DFT (r2SCAN) run on Rb2GeBr4 (P21/m, monoclinic) finished: EST(h⁺) = 0.93 eV, hole polaron level above the VBM = 2.17 eV
r²SCAN+rVV10 run on Na11CuSi12O12N12 (P1, triclinic) finished: EST(h⁺) = 1.24 eV, hole polaron level above the VBM = 2.39 eV
DFT (r2SCAN) run on Ga3BO6 (Pnma, orthorhombic) finished: EST(h⁺) = 0.81 eV, hole polaron level above the VBM = 2.02 eV
r²SCAN+rVV10 run on LiAl2O2N (Pnnm, orthorhombic) finished: EST(h⁺) = 0.25 eV, hole polaron level above the VBM = 1.12 eV
DFT (r2SCAN) run on ZnMoO4 (I-4, tetragonal) finished: EST(h⁺) = 0.66 eV, hole polaron level above the VBM = 1.65 eV
DFT (r2SCAN) run on ThB2O5 (C2/c, monoclinic) finished: EST(h⁺) = 0.71 eV, hole polaron level above the VBM = 2.32 eV
DFT (r2SCAN) run on CaHf(BO3)2 (R-3, rhombohedral) finished: EST(h⁺) = 0.83 eV, hole polaron level above the VBM = 2.23 eV
DFT (r2SCAN) run on SrLaAlGeO6 (F-43m) finished: EST(h⁺) = 0.28 eV, hole polaron level above the VBM = 0.97 eV
DFT (r2SCAN) run on K2ZrO2(O2) (P-1, triclinic) finished: EST(h⁺) = 1.50 eV, hole polaron level above the VBM = 3.10 eV, depth of the small hole polaron state localised on oxygen = 3.10 eV
r²SCAN+rVV10 run on SeO2 (Pbca, orthorhombic) finished: EST(h⁺) = 0.11 eV, hole polaron level above the VBM = 1.35 eV
DFT (r2SCAN) run on monazite NdVO4 finished: EST(h⁺) = 0.48 eV, hole polaron level above the VBM = 1.18 eV
r²SCAN+rVV10 run on (NH4)2Cd(NH3)2(C2O4)Cl2 (P-1, triclinic) finished: EST(h⁺) = 1.47 eV, hole polaron level above the VBM = 3.53 eV
DFT (r2SCAN) run on Ba16Hf15TeO48 (R3m, rhombohedral) finished: EST(h⁺) = 1.11 eV, hole polaron level above the VBM = 2.33 eV
DFT (r2SCAN) run on NaGaGeO4 (Pna21, orthorhombic) finished: EST(h⁺) = 0.97 eV, hole polaron level above the VBM = 2.36 eV
DFT (r2SCAN) run on BeScB3O7 (C2221, orthorhombic) finished: EST(h⁺) = 0.67 eV, hole polaron level above the VBM = 1.95 eV
DFT (r2SCAN) run on Ba2Mo2O4(OH)F7 (P1, triclinic) finished: EST(h⁺) = 1.45 eV, hole polaron level above the VBM = 3.41 eV